DFT results

Q: What does r2SCAN+rVV10 give for SiH₄ on Si(100)-(2×1) with each dimer atom capped by a single Br (molecular adsorption, coverage 0.85 nm⁻²) (remark: not checked against measurements)?
A: The ΔE_ads (negative means binding) is -0.15 eV.

Task: estimate the r2SCAN+rVV10 result for one NO molecule in amorphous Si-O-C network in which 9% of the atoms are C and none are H (model stoichiometry Si₄₂C₁₀O₆₄) (deepest energy well in a single cell, centered 3.09 Å from the closest atom of the undisturbed matrix, with a closest contact of 2.87 Å between N and O) (remark: not checked against measurements; the glass is a bond-switching model; the search can miss sites where the gas takes an electron or reacts).
Answer: solution energy (relative to the free gas, negative if bound) -0.35 eV and zero-point energy (ZPE) contribution to the energy of solution 0.02 eV

Q: What does HSE06 on r2SCAN+rVV10 geometries give for an M-phase (P21/c) Hf₀.₅Zr₀.₅O₂ (110) film with 3 layers of metal ions and vacuum on both sides (layered order with Hf and Zr each on every other plane, no surface passivation) (remark: not checked against measurements; it may have no barrier to the lower form; only metastable)?
A: The surface energy (mean of both faces) is 1.79 J/m2, the ΔE vs. bulk monoclinic (P21/c) is 1422.1 meV per cation and the absolute electrostatic potential energy difference between the vacuum regions on either side of the slab is 0.05 eV.

Task: estimate the HSE06 on r2SCAN+rVV10 geometries result for tetragonal (P42/nmc) ZrO₂ doped with 3.12 at.% Sn (cation basis) (fully relaxed Zr₃₁SnO₆₄ supercell, one special quasi-random structure) (remark: the same calculation in r2SCAN+rVV10 missed its lab check).
Answer: total energy relative to the ferroelectric orthorhombic phase (Pca21) 30.2 meV per formula unit

Q: What does HISS give for an O vacancy with 2 added H atoms near the amorphous Al₂O₃/bixbyite In₂O₃(001) interface (at a depth of 7.3 Å from interface 1 in bixbyite In₂O₃) (remark: one site in one model; shallow levels aren't counted; the passivant doesn't stay bonded at the defect)?
A: The energetically favored charge state for a Fermi energy at the top of the bixbyite In₂O₃ valence band is 4 e and the q_stable (E_F = E_CBM of bixbyite In₂O₃) is 2 e.

Q: What does HISS + transition-state theory with a kT/h prefactor give for the •Si≡O3 defect near the SiO₂/Si(110) interface (4.3 Å into the amorphous SiO2 from interface 2, total charge 0, reaction: Si• + HF → Si-F + H) (remark: one path at one site in one model; the released atom ends up bonded, not free; may include a change elsewhere in the stack; the reactants have a lower arrangement; not checked against measurements)?
A: The log10(k_forward [s⁻¹]), ZPE included, at 125 °C is 6.5 and the log10(k_forward [s⁻¹]), ZPE included, at 400 °C is 9.3.

Task: estimate the ωB97X-D3(BJ) result for gaseous ZrCl3(O2CH)⁻ (doublet, anion of: trichloro(formato)zirconium).
Answer: ZPE 0.726 eV, lowest harmonic wavenumber ν̃_min 54 cm⁻¹ and largest harmonic wavenumber 3035 cm⁻¹

Q: What does optB88-vdW//rev-vdW-DF2 give for the elementary step CH₃CNHCH₂* + * → CH₃CNHCH* + H* on Ir(111) (remark: the same calculation in rev-vdW-DF2 missed its lab check)?
A: The barrier height from the adsorbed reactant to the transition state is 0.60 eV.

Q: What does one-shot HSE06 on r2SCAN+rVV10 orbitals and geometries give for a Pca2_1 ZrO₂ (110) slab in vacuum (8 cation layers) (polar axis along c, 1 O per surface replaced by 2 F each, per 37 Å² cell) (remark: not checked against measurements; the k-mesh can miss a band edge)?
A: The mean IE of the two faces is 8.89 eV, the mean electron affinity of the two faces is 3.30 eV and the theoretical E_gap (counting any surface states) is 5.58 eV.

Task: estimate the r2SCAN meta-GGA result for a Zn atom (neighbours O at 1.92, 1.97, 2.03 and 2.03 Å; nearest metal Zn at 2.85 Å; 5.23 Å from the defect) at an O vacancy (charge +1; the missing O was bonded to 1 Ga and 3 Zn; nearest metals Ga at 2.0 Å, Zn at 2.2 Å, Zn at 2.3 Å, Zn at 2.7 Å and Zn at 3.3 Å) in amorphous ternary oxide containing gallium and zinc in a mole ratio of 1 to 2 (remark: not checked against measurements; a learned potential made the glass; the isotropic part lacks core polarization; this form is never the stable one in HSE06).
Answer: isotropic part of the ⁶⁷Zn hyperfine interaction 8.6 MHz, ⁶⁷Zn hyperfine coupling A_xx (smallest-magnitude principal value) 8.3 MHz, intermediate-magnitude ⁶⁷Zn A-tensor principal component 8.4 MHz and principal ⁶⁷Zn HFCC (largest in magnitude) 9.1 MHz

Q: What does B2GP-PLYP-D3(BJ)//ωB97X-D3(BJ) give for the reaction MoF₃Cl₂(g) → MoF₂Cl₂(g) + F(g) (remark: not checked against measurements)?
A: The energy required to break the bond at T = 0 K is 3.72 eV.

Q: What does r2SCAN+rVV10 give for pseudomorphic palladium on vanadium (110) (remark: this method missed its lab check on wetting; the slab's magnetism may be an artefact)?
A: The burial energy per atom of the first monolayer, below the substrate's top layer is 0.91 eV.